Compound, Symmetry, Case, Functional, Remark, Result
diamond-cubic Ge, Fd-3m, "P on Ge's site next to interstitial H, at the measured lattice, charge 0, C3v symmetry, local vibrational mode: the 4th highest of 4", r²SCAN, the structure may be metastable in r2SCAN, "share of the mode's kinetic energy (on the defect's P) 0.23; share of the mode's kinetic energy (on a Ge 2.38 Å from the defect's P, the highest in share of 3 such) 0.10; share of the mode's kinetic energy (on a Ge 2.38 Å from the defect's P, the 2nd highest in share of 3 such) 0.10; share of the mode's kinetic energy (on a Ge 2.38 Å from the defect's P, the 3rd highest in share of 3 such) 0.10; angle of the motion from a ⟨111⟩ direction (for the defect's P) 0 degrees"
(0001) slab in vacuum with 6 cation layers cleaved from bulk wurtzite AlN (space group P6_3mc), -, "2×2 cell, with 1 × (N³⁻ added on the positive face and N³⁻ taken off on the negative face) per 33 Å² cell", r2SCAN+rVV10, not checked against measurements, mean bond length in cation layer 1 (counted from the polarization's positive face) 1.898 Å; mean bond length in cation layer 2 (counted from the polarization's positive face) 1.891 Å; mean bond length in cation layer 3 (counted from the polarization's positive face) 1.887 Å; mean bond length in cation layer 4 (counted from the polarization's positive face) 1.887 Å; mean bond length in cation layer 5 (counted from the polarization's positive face) 1.882 Å; mean bond length in cation layer 6 (counted from the polarization's positive face) 1.817 Å
LaH2(NH2)(g) dissociating to LaH2(g) and NH2(g), -, -, CCSD(T)//ωB97X-D3(BJ), not checked against measurements, bond dissociation energy at 0 K 4.18 eV
F_O defect in a-In-Ga-Zn-O with a cation ratio of In:Ga:Zn = 2:3:1, -, "charge -1, as a fluoride ion, with two electrons trapped near it, with F bonded to Ga at 2.02 Å, In at 2.05 Å", r²SCAN, "a learned potential made the glass; the ion has left its site, so it's more like an interstitial near a neutral vacancy", "highest harmonic wavenumber of the defect's atoms, with the host held 485 cm-1; Bader charge of that F -0.79 e"
solid Pd(C9H12F6NO2)2 (C9H12F6NO2 has SMILES COCCN=C(C)CC([O-])(C(F)(F)F)C(F)(F)F), -, "molecular crystal, space group P-1, 1 formula unit per primitive cell", rev-vdW-DF2, this method missed its lab check on differences between like compounds; this functional's sublimation energies depend on the pseudopotentials, static sublimation energy (no vibrations) 162.7 kJ/mol; sublimation enthalpy at 298 K 157.0 kJ/mol; energy to separate the crystal into unrelaxed molecules 174.2 kJ/mol; energy change of a free molecule on relaxing from its shape in the crystal -11.5 kJ/mol
gaseous RhS, -, name: rhodium monosulfide, binary-encounter-Bethe (BEB) theory on Hartree-Fock orbitals with an ωB97M-V threshold, not checked against measurements; Hartree-Fock's electronic state may differ from DFT's, peak total electron-impact ionization cross section 9.38 Å²; electron energy at the peak of the ionization cross section 66 eV
"In-Ga-Zn oxide (amorphous, 3:1:1 metal atomic ratio)", -, "In atom (bonded to 5 O; 3.51 Å from the defect) at interstitial H (charge +1; as a hydroxyl; nearest metals In at 2.4 Å, In at 2.8 Å, Zn at 2.8 Å, In at 2.8 Å and In at 2.9 Å)", r²SCAN, "such values missed their lab check, which had only other elements; a learned potential made the glass", quadrupole coupling C_Q of ¹¹⁵In 247 MHz; field-gradient asymmetry η 0.59
one C atom replacing Si in the vicinity of the SiO2/4H-SiC(1-100) interface, -, "1.1 Å into the 4H-SiC from interface 1, at a site bonded to 3 C + 1 O", HSE, one site in one model; this method missed its lab check, isotropic C-13 hyperfine coupling of the atom with the most spin (charge state +1) 80.8 MHz
"Cu2O(100) surface bearing 5.6 bridging OH groups per nm², representing the native oxide of copper", -, "reaction O-H* + Ru(PhEt)(Et-chd) → O-Ru(Et-chd)(PhEt·H)* (Ru(PhEt)(Et-chd) = (1-ethyl-1,4-cyclohexadiene)(ethylbenzene)ruthenium), in-plane cell area 1.43 nm²", optB88-vdW//r2SCAN+rVV10, r2SCAN+rVV10 missed its lab check on barriers; a lower path may exist; crowded by its periodic images, activation barrier (from the adsorbed state) 1.66 eV
Li2AuGa, F-43m, "no grain boundaries, completely diffuse surface scattering, orientation average", r2SCAN + spin-orbit coupling + a Boltzmann size-effect model, not checked against measurements; its bulk resistivity comes from a calculation that missed its lab check, square-wire resistivity at 295 K (5 nm wide) 26.6 μΩ cm; square-wire resistivity at 295 K (10 nm wide) 17.6 μΩ cm; square-wire resistivity at 295 K (20 nm wide) 13.1 μΩ cm; square-wire resistivity at 295 K (50 nm wide) 10.5 μΩ cm
Ba-doped SrTiO3 perovskite (1 Ba replacing Sr per 4 f.u.), -, "(001) film clamped to the lattice of SrVO3, space group Cmm2, pseudocubic axes a ≤ b", PBEsol on r2SCAN+rVV10 geometries, not checked against measurements; for one orientation of the dopants, mean Born effective charge of Ba along a 2.74 e; mean Born effective charge of Ba along b 2.76 e; mean Born effective charge of Ba along c 2.83 e; mean Born effective charge of Sr along a 2.55 e; mean Born effective charge of Sr along b 2.54 e; mean Born effective charge of Sr along c 2.66 e
Si-I, -, "Ga–Al defect pair (GaSi–AlSi), charge -1, spin 1/2, about C3v symmetry, nucleus: Si with 3 Si at 2.34 to 2.36 Å and 1 Ga at 2.37 Å, 2.37 Å from the atom with the most spin, mean of 3 alike", r2SCAN on HSE06 geometries, -, net spin on the atom (in its Voronoi cell) 0.027 electrons
polar dissociation of an isolated NbOBr3 molecule to NbBr3⁺ and O⁻ by electron impact, -, -, r2SCAN-D4//ωB97X-D3(BJ), not checked against measurements, thermochemical threshold energy at 0 K 13.77 eV
hexagonal La2O3, P-3m1, "N incorporated on the O sublattice (NO), charge 0, spin 1/2, on the O site with 6 La at a mean 2.73 Å, about D3d symmetry, nucleus: La with 7 O at 2.36 to 2.74 Å, 4.78 Å from the atom with the most spin, mean of 6 alike", PBEsol on HSE06 geometries, -, net spin on the atom (in its Voronoi cell) 0.000 electrons
gas-phase dissociative electron attachment e⁻ + AlCl(NEtMe) → Al(NEtMe) + Cl⁻, -, -, PBE0-D3(BJ)//ωB97X-D3(BJ), not checked against measurements, thermochemical threshold energy at 0 K -0.09 eV
gas-phase reaction Pb(OMe)4 → PbH(OMe)3 + HCHO, -, -, PBE0-D3(BJ), -, magnitude of the transition state's imaginary frequency 800 cm-1; C-H distance in the transition state (breaking bond) 1.431 Å; Pb-O distance in the transition state (breaking bond) 2.509 Å; Pb-H distance in the transition state (forming bond) 1.981 Å